DFT results

r²SCAN+rVV10 run on SrMg2Bi2 (space group P-3m1, #164) finished: bulk modulus = 38 GPa
the RPA on formation and cohesion (on r²SCAN's orbitals) run on Pt2Ag (space group P-3m1, #164) finished: cohesive energy by the RPA = 4.60 eV per atom, formation energy by the RPA = 0.033 eV per atom